Formula, Symmetry, Method, Result
AgAu3Sc4O8, P63/mmc, "the study of doping limits (r2SCAN, against HSE06's band edges)", n-type doping limit (E_CBM − E_F) 1.83 eV
MgSnSb2, I-42d, "the study of doping limits (r2SCAN+rVV10, against HSE06's band edges)", n-type doping limit (E_CBM − E_F) 0.02 eV; p-type doping limit above the VBM 0.14 eV
LiNb3O8 (lithium triniobate), P-421m, "the study of doping limits (r2SCAN, against HSE06's band edges)", n-type doping limit (E_CBM − E_F) 0.21 eV
cubic potassium bismuthate, Pn-3, "the study of doping limits (r2SCAN, against HSE06's band edges)", n-type doping limit (E_CBM − E_F) -1.36 eV; p-type doping limit above the VBM 1.89 eV
Cs2Au2SnS4, Fddd, "the study of doping limits (r2SCAN+rVV10, against HSE06's band edges)", n-type doping limit (E_CBM − E_F) 0.59 eV; p-type doping limit above the VBM 0.38 eV
SrAg2GeS4, Ama2, "the study of doping limits (r2SCAN, against HSE06's band edges)", n-type doping limit (E_CBM − E_F) 1.09 eV
Cu2SiO3, P212121, "the study of doping limits (r2SCAN, against HSE06's band edges)", n-type doping limit (E_CBM − E_F) 1.43 eV; p-type doping limit above the VBM -0.17 eV
LiSc2(SH)S3, Pm, "the study of doping limits (r2SCAN, against HSE06's band edges)", n-type doping limit (E_CBM − E_F) 1.37 eV